Simulation summary

Task: estimate the r2SCAN result for tetragonal barium trisulfide (P-42_1m).
Answer: enthalpy of formation -1.3 eV atom⁻¹

Q: What does r2SCAN+D4 give for hexagonal GST-124 (R-3m)?
A: The enthalpy of formation is -0.1 eV atom⁻¹.
Experiment gives it a formation enthalpy of -79.14 kJ/mol (layered tetradymite-like, 298 K, silver-saturated, extrapolated from 455-505 K, EMF of galvanic cells).

Task: estimate the r2SCAN result for trigonal KZn2F6 (P-31m).
Answer: enthalpy of formation -2.4 eV atom⁻¹

Q: What does HSE06+D3 give for tetragonal Li2SrGeS4 (I-42m)?
A: The enthalpy of formation is -1.5 eV atom⁻¹.

Task: estimate the r2SCAN result for Bi2MgMnO6 (R3).
Answer: enthalpy of formation -1.9 eV atom⁻¹

Task: estimate the r2SCAN+rVV10 result for SrCa2Al2O6 (R-3m).
Answer: enthalpy of formation -3.3 eV atom⁻¹

Task: estimate the r2SCAN+rVV10 result for orthorhombic Co2TaSe2 (Pnma).
Answer: enthalpy of formation -0.5 eV atom⁻¹

Task: estimate the vdW-DF3-opt2 result for monoclinic Y2I3 (C2/m).
Answer: enthalpy of formation -1.1 eV atom⁻¹

Q: What does r2SCAN+rVV10 give for rhombohedral lithium trichlorostannate (R-3)?
A: The enthalpy of formation is -1.5 eV atom⁻¹.

Task: estimate the r2SCAN result for trigonal Ba5V5O14 (P-3m1).
Answer: enthalpy of formation -3.0 eV atom⁻¹

Q: What does r2SCAN give for YFe10Si2 (Immm)?
A: The enthalpy of formation is -0.2 eV atom⁻¹.

Task: estimate the r2SCAN result for rhombohedral Sc5N4 (R-3m).
Answer: enthalpy of formation -1.9 eV atom⁻¹